Computed values

According to r²SCAN, against HSE06's band edges, K on Sr's site in SrHgO2 in R-3m has a defect's acceptor level, above the valence-band top of 0.86 eV and a defect's deepest level, from the nearer band edge of 0.86 eV.

According to r²SCAN, Zn7GeF16 in C2 has a net magnetic moment of 0.0 μB/atom.

At the r²SCAN+rVV10 level, CsTi3Pb2Bi3 in P-3m1 (remark: the magnetic order is undecided) shows a largest atomic moment of 0.71 μB, a magnetisation of 0.10 T, a size of the spin polarisation at Fermi level of 37 % and a lead of parallel spins over the best other order of 1 meV per magnetic atom.

At the PBE0 level, Ga3F8 in C2/c shows a volume of 13 Å³/atom.